First-principles data

According to r²SCAN + spin-orbit coupling, electrons in MoCaO<sub>4</sub> in I4<sub>1</sub>/amd has a Seebeck coefficient at 900 K (doping 1e+18 per cm³) of -665 μV/K, a Seebeck coefficient at 900 K (doping 1e+19 per cm³) of -467 μV/K, a Seebeck coefficient at 900 K (doping 1e+20 per cm³) of -272 μV/K and a Seebeck coefficient at 900 K (doping 1e+21 per cm³) of -104 μV/K.
At the r2SCAN meta-GGA level, CaMgSi in Pnma shows a highest mode slope of 6.0 cm-1/GPa, a highest mode Gruneisen parameter of 1.07, a least Gruneisen parameter of modes from 50 cm-1 of 0.7 and a bulk modulus of 53 GPa.
At the r²SCAN+U level, InNi<sub>2</sub>BiO<sub>6</sub> in R3 shows a highest phonon frequency of 618 cm-1, a highest longitudinal phonon frequency at gamma of 610 cm-1, a mean phonon frequency of 334 cm-1, a Debye temperature of the mean phonon frequency of 642 K, a widest phonon gap of 11 cm-1 and a zero point energy of 62.2 meV/atom.
According to r²SCAN+rVV10, Ga<sub>2</sub>Mg<sub>2</sub>Se<sub>3</sub>S<sub>2</sub> in P-3m1 (at 300 K) has a frequency below which heat is carried in 100 nm grains (50%) of 76 cm-1 and a frequency below which heat is carried in 100 nm grains (90%) of 122 cm-1.